DFT results

At the PBEsol level, Hf6FeNi (I4/mmm, No. 139) shows a frequency of the lowest Γ-point optical mode (negative values denote imaginary frequencies) of 78.29 cm-1. According to SevenNet-l3i5 (machine-learned potential), a magnesium substitutional on indium (Mg_In) in Ag5ZnIn (P4/mmm, No. 123) (1-in-4 replacement) has a substitutional energy of -0.37 eV. According to r2SCAN, S substituting for O in IrO2 (P42/mnm) (1 in 16) has an average DOS within approximately ±0.4 eV of the Fermi level of 0.456 states/eV per atom. According to MACE-MPA-0 (machine-learned potential), a (110)-oriented La4AgAl surface (P4/mmm, No. 123) (5.4 Å slab) has a surface energy γ of 0.65 J/m2. At the PBEsol level, V2CuNi5 (Cmmm, No. 65) (remark: doubtful: it relaxed to a cell whose proportions differ from the given one's by over 8%) shows an E_form of -0.20 eV per atom. At the GAM level, a (110)-oriented K2NaCrH6 surface (Fm-3m, No. 225) (11.4 Å slab) shows a highest spin magnetic moment among all atomic sites of 3.135 μB. According to HSE06, a (001)-oriented LiO surface (Pnma, No. 62) (12.3 Å slab) has a valence band maximum below the vacuum level of 4.97 eV. According to MACE-MPA-0 (machine-learned potential), Cd substituting for Al in Ag4Cu3Al (P3m1) (1 in 4) has a substitutional energy of 0.38 eV. At the r²SCAN+D3(BJ)-ATM+SOC level, a (100)-oriented HfNbPd surface (P4/nmm, No. 129) (8.5 Å slab) shows a work function of 3.63 eV. According to MACE-MPA-0 (machine-learned potential), Co2GaGe2 (P-3m1) has a frequency of the lowest Γ-point optical mode (negative values denote imaginary frequencies) of 116.3 cm-1. At the r2SCAN level, a (311)-oriented Ir surface (13.9 Å slab) shows an average DOS within approximately ±0.2 eV of the Fermi level of 1.075 states/eV per atom. At the TASK level, a (11-20)-oriented In3Al2Sb5 surface (R3m, No. 160) (4.5 Å slab) shows an EA of 3.22 eV. According to MACE-MPA-0 (machine-learned potential), Mg3Au2In2Ge2 (Cm, No. 8) has a cell volume per atom of 21.4 Å^3/atom. At the HSEsol level, a neutral vacant hafnium site (Va_Hf) (next to 6 C) in Hf3Zr3C4N2 (P-3m1, No. 164) (supercell of 36 atoms) shows an average DOS within approximately ±0.4 eV of the Fermi level of 0.100 states/eV per atom. At the PBEsol level, an indium substitutional on bismuth (In_Bi) in zircon-type BiVO4 (1-in-8 replacement) shows a calculated largest energy gap near the Fermi level of 2.521 eV and a calculated E_LUMO − E_HOMO of 2.521 eV. At the HSE06 level, a sodium substitutional on calcium (Na_Ca) in Ca2PtZn3Ga4 (P-4m2, No. 115) (1-in-8 replacement) (remark: doubtful) shows a substitutional energy of 1.53 eV.